According to TPSS, Y3AlIn2N6 (P31m) has an average electron effective mass of 0.16 mₑ.
According to GGA-PBEsol, Ga3Al3PAs5 (P3m1, no. 156) (remark: doubtful) has an average electron effective mass of 0.08 mₑ.
According to GGA-PBEsol, ordered In0.5GaAl0.5O3 (R3, no. 146) (+1.5% uniaxial strain parallel to [0001]) has an average electron effective mass of 0.25 mₑ.
According to r2SCAN+D4, matlockite-type BaFCl (P4/nmm) has an average electron effective mass of 0.55 mₑ.
According to GGA-PBE, Sn3CdO4 (C2/m) has an average electron effective mass of 0.50 mₑ.
At the GGA-PBEsol level, phenacite-type Ge3N4 (+3% strain along the [0001] axis, no transverse cell relaxation) shows an average electron effective mass of 0.22 mₑ.
According to LDA, HfGe2SiO8 (Cmm2, no. 35) has an average electron effective mass of 0.37 mₑ.
According to r2SCAN+rVV10, TiSiC2 (P3m1, no. 156) (remark: doubtful) has an average electron effective mass of 2.04 mₑ.